formula; symmetry; theory; remark; net spin moment [μB/atom]
(CH₃Cl)₂(Cl₂); P2₁/c; rev-vdW-DF2; -; 0.00
strontium copper gallium phosphide SrCuGaP₂; Imma; r2SCAN meta-GGA; -; 0.00
Heusler GaMnRu₂; -; r2SCAN meta-GGA; -; 0.00
Mn2InTiTe5; P3; r2SCAN+rVV10; the magnetic order is undecided; 0.24
Cu₂GeO₅Pd; P6₃/mmc; r2SCAN meta-GGA; -; 0.00
lanthanum thulium manganese carbide LaTmMn₂C₂; P4̄m2; r2SCAN meta-GGA; 4f moments left out; 0.00
Li2CuNbS4; I-4; r2SCAN meta-GGA; -; 0.00
MnZrO3; R3c; r2SCAN+U; -; 0.00